DFT results

transition-state theory on optB88-vdW//r²SCAN+rVV10 run on OH-terminated amorphous HfO2 (6.7 OH nm⁻²), reaction Hf(NEtMe)4 → HfC12H32N4(H)* (in which the surface's O-H bond parts, with what it took from the surface in brackets; Hf(NEtMe)4 = tetrakis(ethylmethylamido)hafnium) at a full inhibitor layer of acetic acid (bound by AcOH + OH* → C2H3O2* + H2O; 6.7 per nm²), less one molecule per cell,, 1.19 nm² supercell, gas pressure 10 Pa (remark: not checked against measurements; one patch of a glass that a learned potential made; with estimated vibrations) finished: log10 of the reverse rate constant in s⁻¹ (250 °C) = -2.2
transition-state theory on optB88-vdW//r²SCAN+rVV10 run on hydroxylated monoclinic ZrO2(-111) with 4.5 bridging OH nm⁻², reaction O-H* + Hf(NMe2)4 → O-Hf(NMe2)3* + HNMe2 (Hf(NMe2)4 = tetrakis(dimethylamido)hafnium), 1.33 nm² supercell, gas pressure 10 Pa (remark: r2SCAN+rVV10 missed its lab check on sticking probabilities) finished: log10 of the reverse rate constant in s⁻¹ (250 °C) = 6.7, log10 of the reaction probability per collision (250 °C) = 0.0
transition-state theory on optB88-vdW//r²SCAN+rVV10 run on bare TiN(100) slab, reaction Mo(MeCp)(CO)2(NO) → O* + C8H7MoNO2* (Mo(MeCp)(CO)2(NO) = dicarbonyl(methylcyclopentadienyl)(nitrosyl)molybdenum) at a full inhibitor layer of acetylacetone (enol) (bound by Hacac → C5H7O2* + ½ H2; 3.4 per nm²), 1.78 nm² supercell, gas pressure 10 Pa (remark: not checked against measurements; a product has no bond to the surface, and might desorb; its electronic state is in doubt; with estimated vibrations) finished: log10 of the reverse rate constant in s⁻¹ (250 °C) = -10.0
transition-state theory on ωB97M-V//r²SCAN+rVV10 run on amorphous Si3N4 with 4.3×10¹⁴ cm⁻² NH2 and 4.3×10¹⁴ cm⁻² NH, reaction N-H* + SiH3Cl → N-SiH3* + HCl, 1.16 nm² supercell, gas pressure 10 Pa (remark: r2SCAN+rVV10 missed its lab check on sticking probabilities; its edge-sharing tetrahedra may be unusually reactive; one patch of a glass that a learned potential made; the adsorbed by-product has given its proton to another atom; the slab has a lower form) finished: log10 of the reverse rate constant in s⁻¹ (250 °C) = 6.4
transition-state theory on r²SCAN+rVV10 run on W (110), bare, reaction Mo(C6H6)2 → C12H11Mo* + H* (by C-H scission) at a full inhibitor layer of (dimethylamino)trimethylsilane (bound by SiMe3(NMe2) → SiC5H14N* + ½ H2; 2.0 per nm²), 1.48 nm² supercell, gas pressure 10 Pa (remark: not checked against measurements; no path to this product was searched; the inhibitors move aside, over an unknown barrier; with estimated vibrations) finished: log10 of the reverse rate constant in s⁻¹ (250 °C) = -15.2
transition-state theory on optB88-vdW//r²SCAN+rVV10 run on bare Co(0001), reaction CoCp2 → C10H9Co* + H* (by C-H scission; CoCp2 = bis(cyclopentadienyl)cobalt) at a full inhibitor layer of acetylacetone (enol) (bound by Hacac → C5H7O2* + ½ H2; 2.7 per nm²), 1.47 nm² cell, gas at 10 Pa (remark: not checked against measurements; its electronic state is in doubt; the inhibitors move aside, over an unknown barrier; with estimated vibrations) finished: log10 of the reverse rate constant in s⁻¹ (250 °C) = -3.8
transition-state theory on rev-vdW-DF2//r²SCAN+rVV10 run on amorphous MoO3 with 4.1 OH/nm² (model of the native oxide on Mo), reaction O-H* + Ru(tmm)(CO)3 → O-Ru(CO)3(tmm·H)* (Ru(tmm)(CO)3 = tricarbonyl(trimethylenemethane)ruthenium) at a full inhibitor layer of (dimethylamino)trimethylsilane (bound by SiMe3(NMe2) + H* → SiC3H9* + C2H7N; 2.7 per nm²), less one molecule per cell,, 1.46 nm² supercell, gas pressure 10 Pa (remark: not checked against measurements; from a constrained structure, not a true saddle; one patch of a glass that a learned potential made; with estimated vibrations) finished: log10 of the reverse rate constant in s⁻¹ (250 °C) = 6.3
transition-state theory on r²SCAN+rVV10 run on Cu (111), bare, reaction [C4H6O2]H* + RuO4 → [C4H6O2]ORuO2(OH)* at a full inhibitor layer of butanoic acid (bound by nPrCOOH → C4H7O2* + ½ H2; 6.1 per nm²), 1.48 nm² supercell, gas pressure 10 Pa (remark: not checked against measurements; an unconfirmed saddle; with estimated vibrations) finished: log10 of the reverse rate constant in s⁻¹ (250 °C) = -7.2, log10 of the reaction probability per collision (250 °C) = -9.7
transition-state theory on r²SCAN+rVV10 run on OH-terminated amorphous Ta2O5 (4.7 OH nm⁻²), reaction [C2H3O2]* + MoCl5 → Cl* + [C2H3O2]MoCl4* at a full inhibitor layer of acetic acid (bound by AcOH + OH* → C2H3O2* + H2O; 3.9 per nm²), 1.27 nm² supercell, gas pressure 10 Pa (remark: not checked against measurements; from a constrained structure, not a true saddle; in the adsorbed product the ligand only bridges to the surface; one patch of a glass that a learned potential made; other bonds change too; the slab has a lower form; with estimated vibrations) finished: log10 of the reverse rate constant in s⁻¹ (400 °C) = 8.0
transition-state theory on HSE06-D3(BJ)//r²SCAN+rVV10 run on methylated amorphous SiO2 (a model of SiOCH), with 2.8 Si-CH3 and 1.4 OH per nm², carrying the product of O-H* + RuCpEt(CO)2 → O-RuEt(CO)2* + CpH, reaction RuEt(CO)2* + H2 → RuH(CO)2* + C2H6, 1.45 nm² supercell, gas pressure 10 Pa (remark: not checked against measurements; one patch of a glass that a learned potential made; the slab may have a lower form) finished: log10 of the reverse rate constant in s⁻¹ (250 °C) = 2.5, log10 of the reaction probability per collision (250 °C) = -3.9
transition-state theory on HSE06-D3(BJ)//r²SCAN+rVV10 run on OH-terminated amorphous Al2O3 (7.2 OH nm⁻²), reaction O-H* + SiH2Cl2 → O-SiH2Cl* + HCl, 1.11 nm² supercell, gas pressure 10 Pa (remark: r2SCAN+rVV10 missed its lab check on sticking probabilities; one patch of a glass that a learned potential made; other bonds change too; the saddle covers only part of the step; the slab has a lower form) finished: log10 of the reverse rate constant in s⁻¹ (250 °C) = 8.5, log10 of the reaction probability per collision (250 °C) = 0.0
transition-state theory on r²SCAN+rVV10 run on Mo (110), bare, reaction Mo(CO)6 → Mo(CO)5* + CO* at a full inhibitor layer of (dimethylamino)trimethylsilane (bound by SiMe3(NMe2) → SiC5H14N* + ½ H2; 2.0 per nm²), 1.54 nm² supercell, gas pressure 10 Pa (remark: not checked against measurements; from a constrained structure, not a true saddle; the inhibitors move aside, over an unknown barrier; the rate leaves out the wait in a deeper state, so may be far too fast; the top may be a constrained point on the way into the layer; with estimated vibrations) finished: log10 of the reverse rate constant in s⁻¹ (250 °C) = -30.3, log10 of the reaction probability per collision (250 °C) = -8.5